Calculated properties

formula  symmetry  theory  density of states within about 0.4 eV of the Fermi energy [states/eV per atom]
Nb₂S₃Te  Imm2  DFT (LDA)  0.691